Computed values

| Crystal | Symmetry | System | Method | Average DOS within approximately ±0.2 eV of the Fermi level [states/eV per atom] |
|---|---|---|---|---|
| HfTaSe4 | P2/m | - | LDA | 0.332 |
| GaAl5(100) surface | C2/m | 6.0 Å film | PBE | 0.414 |